We ran DFT-r2SCAN on tetragonal lithium bismuth platinum oxide LiBiPt2O4 in P4/nmm and found that its computed electronic band gap is 0.45 eV.
When tetragonal cobalt iron silicide Co2FeSi in P4/mmm is calculated with DFT-r2SCAN, the orbital-resolved DOS at E_F for Co 3d (eV⁻¹ per Co atom) is 0.27, the orbital-resolved DOS at E_F for Fe 3d (eV⁻¹ per Fe atom) is 0.62 and the orbital-resolved DOS at E_F for Si 3p (eV⁻¹ per Si atom) is 0.15.
When orthorhombic lanthanum palladium silicide LaPd5Si2 in Immm is calculated with DFT-r2SCAN, the L* is 79, the redness (a*) is 1, the b* is 5 and the chroma (C*_ab) is 5.
We ran DFT-r2SCAN on monoclinic Pd3PtZn6 intermetallic in P21/m and found that its computed band gap with SOC is 0.00 eV.
When Rh2PdIn4 in I4/mmm is calculated with DFT-r2SCAN, the plasma frequency is 5.46 eV, the v_F,rms is 7.41 ×10⁵ m/s, the ρλ is 12.8 ×10⁻¹⁶ Ω m², the min. plasma freq. is 4.39 eV, the largest principal value of ω_p is 5.93 eV and the product of resistivity and electron mean free path along the most favourable axis is 11.0 ×10⁻¹⁶ Ω m².
We ran r²SCAN+rVV10 on hexagonal antiperovskite Ba3SbN in P63/mmc and found that its effective hole mass parallel to the ab plane is 0.51 m_0 and its c-axis hole effective mass is 0.19 m_0.
When TaMoNi6 in Pmm2 is calculated with DFT-r2SCAN, the L* is 82, the redness (a*) is 1, the b* is -1 and the chroma (C*_ab) is 1.
When orthorhombic thallium aluminum chloride Tl3AlCl6 in Cmc21 is calculated with r²SCAN+rVV10 shifted to the HSE06 gap, the refractive index n_a at 589 nm is 1.89, the real part of the refractive index for E ∥ b at 589 nm is 1.87 and the index of refraction for c-polarized light (589 nm) is 1.90.
We ran DFT-r2SCAN on orthorhombic Ir5Ga3 intermetallic in Cmmm and found that its reflectance at 450 nm is 53 %, its reflectance at 550 nm is 54 %, its reflectance at 633 nm is 55 % and its reflectance at 650 nm is 56 %.
We ran r²SCAN+rVV10 shifted to the HSE06 gap on trigonal Ge1 Li1 Sb1 Te3 in P3m1 and found that its n_o(589 nm) is 6.09 and its index of refraction for c-polarized light (589 nm) is 8.12.
We ran r²SCAN+U on monoclinic sodium scandium vanadium oxide Na2Sc2VO6 in C2/m and found that its formation energy from the elements is -2.97 eV atom⁻¹.
We ran r²SCAN+rVV10 on monoclinic barium gold phosphide Ba2AuP2 in C2/m and found that its ratio of absorption cross-section to particle volume for a small sphere suspended in water at wavelengths of 400 to 700 nm is 12 μm²/μm³ and its ratio of absorption cross-section to particle volume for a small sphere suspended in water at wavelengths of 700 to 1350 nm is 3.0 μm²/μm³.